DFT results

Calculations on a (112̄0) slab of InAl₄P₄As (space group R3m) (7.9 Å slab) with PET-OMAD-S+D3(BJ) (machine-learned potential) yield a surface energy γ of 1.13 J m⁻². With HSE06+D3, we obtain for a sheet of Hf3PtSe8 (space group C2/m) (1 layer) a calculated band gap Eg of 1.26 eV. With r2SCAN, we obtain for Ti₆P₂O (space group C2/m) a ρ of 4.889 g/cc, a mean nearest-neighbour distance of 2.270 angstrom, a cell parameter a of 9.835 angstrom, a unit cell dimension b of 3.280 angstrom, a c of 7.689 angstrom and a conventional unit cell angle β of 91.21 degrees. Calculations on Pb₅S₃Se₂ (space group C2/m) with PBEsol (remark: doubtful) yield a directionally averaged hole effective mass (harmonic mean) of 0.115 m0. Calculations on neutral Sb_{As} (site 2 of 3) in In₈As₇Sb (space group I4̄2m) (32-atom cell, chemical potentials of the pure elements) with HSE06 (remark: doubtful: it includes the strain energy of another functional's geometry) yield an E_form of 0.41 eV. Calculations on a neutral C interstitial in Zr4FeGa (space group P4/mcc) (24-atom cell, from the pure elements) with HSE06 (remark: doubtful: it includes the strain energy of another functional's geometry) yield an E_form of 0.02 eV. With LDA, we obtain for a sheet of ZnTe (space group R-3m) (3 layers) a cleaving energy of 0.26 J m⁻². Calculations on a sheet of GeP with r2SCAN yield an IP of 5.96 eV. With PBEsol, we obtain for a (101) slab of CsRh₂As₂ (space group I4/mmm) (3.8 Å slab) a WF of 3.96 eV. Calculations on neutral V_{N} in CaInN (space group P4/nmm) (24-atom cell, chemical potentials of the pure elements) with SevenNet-l3i5 (machine-learned potential) yield an E_form of 0.12 eV. With PBEsol, we obtain for neutral Co_{Sb} in cobalt antimonate (CoSb₂O₆) (space group P3̄1m) (27-atom cell, chemical potentials of the pure elements) (remark: not the ground state) an E_form of 2.17 eV. With PBEsol, we obtain for a (110) slab of TaRuAu (space group I4mm) (11.7 Å slab) a surface energy γ of 2.13 J m⁻². Calculations on chalcopyrite-type zinc germanium phosphide with LDA yield a Hill shear modulus of 55.47 GPa, a VRH-averaged elastic modulus E of 137.7 GPa, an elastic stiffness coefficient c11 of 140.5 GPa, an elastic stiffness coefficient c12 of 62.35 GPa, an elastic stiffness coefficient c13 of 63.37 GPa and an elastic stiffness coefficient c33 of 139.3 GPa. With HSE06, we obtain for a (112̄0) slab of SrCaAg₂As₂ (space group P3̄m1) (11.1 Å slab) (remark: doubtful: it includes the strain energy of another functional's geometry) a surface energy γ of 0.77 J m⁻². With MACE-MPA-0 (machine-learned potential), we obtain for neutral V_{O} (next to 2 Ti) in Sr₃NbTi₂O₉ (space group P3̄m1) (30-atom cell, chemical potentials of the pure elements) an E_form of 5.88 eV. With HSE06, we obtain for a (100) slab of disilicon carbide (Si₂C) (space group I4̄m2) (6.5 Å slab) a calculated band gap Eg of 0.00 eV. Calculations on Ga₆PAs₄Sb (space group Cm) with M05 yield a calculated widest gap in the density of states around EF of 1.501 eV and a calculated energy gap between occupied and unoccupied states of 1.501 eV. Calculations on neutral V_{Pt} (next to 1 As, 7 Cu and 4 Pt) in Pt₆Cu₅As (space group Immm) (supercell size: 36 atoms) with r2SCAN+SOC yield a density of states within about 0.4 eV of the Fermi energy of 0.459 states/eV per atom. Calculations on VCrMoMn₃ (space group I4/mmm) with PBEsol yield a magnetic moment per atom of 0.09 μ_B/atom. With LDA, we obtain for the (100) surface of Ag2H2F5 (space group Immm) (5.3 Å film) a density of states within about 0.2 eV of the Fermi energy of 0.517 states/eV per atom. Calculations on Nb5C4N (space group R-3m) with r2SCAN yield a cell parameter a of 3.159 angstrom and a c of 38.77 angstrom. Calculations on HfZrS₂Te₂ (space group P2/m) with rVV10 (remark: without LO-TO splitting) yield a highest optical phonon frequency at Γ of 288 cm^-1. With HSE06, we obtain for neutral Oᵢ in Pd₅Te (space group Cmmm) (36-atom supercell, Pd-rich conditions) (remark: doubtful: it includes the strain energy of another functional's geometry) an E_form of 1.07 eV. With HISS, we obtain for Sc3Sb2S (space group P-3m1) a density of states within about 0.2 eV of the Fermi energy of 0.250 states/eV per atom.